{"formula": "ε-dititanium nitride", "sg": "P42/mnm", "case": "Ce-on-Ti substitution (Ce_Ti), 12.5% Ce", "xc": "r2SCAN+D3(BJ)-ATM", "density of states within about 0.4 eV of the Fermi energy [states/eV per atom]": 0.741}
{"formula": "Ta2WMo5N8", "sg": "P3m1", "xc": "HSE12", "density of states within about 0.4 eV of the Fermi energy [states/eV per atom]": 0.256}
{"formula": "Ca1 Fe2 Si2", "sg": "I4/mmm", "case": "Al-on-Si substitution (Al_Si), 1 in 10", "xc": "r2SCAN+rVV10", "density of states within about 0.4 eV of the Fermi energy [states/eV per atom]": 0.479, "degree of spin polarisation around E_F [%]": 11.34, "net spin magnetisation per cell [μB]": 19.11, "largest on-site spin moment [μB]": 2.188}
{"formula": "N1 Nb1 Ta1", "sg": "P-3m1", "xc": "HSE06", "density of states within about 0.4 eV of the Fermi energy [states/eV per atom]": 0.327}
{"formula": "Zr3Nb4N7", "sg": "Cm", "xc": "HISS", "density of states within about 0.4 eV of the Fermi energy [states/eV per atom]": 0.195}
{"formula": "As1 Au1 Pd1 Sb1 Sr1", "sg": "P4/nmm", "xc": "HSEsol", "density of states within about 0.4 eV of the Fermi energy [states/eV per atom]": 0.324}
{"formula": "Ir1 O8 Ti2 W1", "sg": "Cmm2", "xc": "optB86b-vdW", "density of states within about 0.4 eV of the Fermi energy [states/eV per atom]": 0.238}
{"formula": "Ge2 Pd1 Sr2", "sg": "C2/m", "case": "neutral Ge vacancy (V_Ge) (9-fold site), 30-atom cell", "xc": "PBEsol", "density of states within about 0.4 eV of the Fermi energy [states/eV per atom]": 0.532}
{"formula": "Cu1 Ir2 Zn1", "sg": "P4mm", "case": "neutral Zn-on-Ir antisite (Zn_Ir) (next to 4 Cu and 8 Ir), 32-atom cell", "xc": "TM", "density of states within about 0.4 eV of the Fermi energy [states/eV per atom]": 0.661}
{"formula": "C2 Hf1 S2 Sc3", "sg": "P3m1", "case": "Te-on-S substitution (Te_S) (next to 3 Hf and 3 Sc), 1 in 8", "xc": "PBEsol", "density of states within about 0.4 eV of the Fermi energy [states/eV per atom]": 0.275}
{"formula": "Al16 Ir7 Ti6", "sg": "Fm-3m", "case": "Ta-on-Ti substitution (Ta_Ti), 1 in 6", "xc": "AM05", "density of states within about 0.4 eV of the Fermi energy [states/eV per atom]": 0.464}
{"formula": "Ni6 Ru1 Zn1", "sg": "P4/mmm", "case": "neutral Ni vacancy (V_Ni) (next to 8 Ni and 4 Zn), 32-atom cell", "xc": "r2SCAN", "density of states within about 0.4 eV of the Fermi energy [states/eV per atom]": 1.312}